{"formula": "amorphous InGaZnO₄", "case": "O atom (bonded to 2 In and 1 Ga; to 3 In and 1 Ga without the defect; 2.80 Å from the defect) at interstitial H (charge -1; as H on metal; nearest metals In at 1.7 Å, Ga at 1.9 Å, Ga at 2.9 Å, In at 3.4 Å and In at 3.5 Å)", "xc": "HSE06 on r2SCAN geometries", "remark": "such values missed their lab check; a learned potential made the glass; usually not the lowest form at this charge", "quadrupole coupling C_Q of ¹⁷O [MHz]": 4.83}